Computed values

formula; symmetry; system; functional; maximum PF/τ at 300 K [×10¹⁰ W/(m K² s)]; maximum PF/τ at 600 K [×10¹⁰ W/(m K² s)]; maximum PF/τ at 900 K [×10¹⁰ W/(m K² s)]
Ba2SrTi2O7; I4/mmm; mobile electrons; HSE06 with spin–orbit coupling; 7.3; 19; 29